Crystal  Case  Method  Remark  ΔE_seg (bulk Cu substitutional reference, negative = exothermic segregation) [eV]
Ni at the Σ13 (320)[001] STGB in fcc Cu  solute on the Cu site 2.7 Å away from the interface plane, boundary area of 0.69 nm² per solute atom  r2SCAN meta-GGA  this method missed its lab check  0.04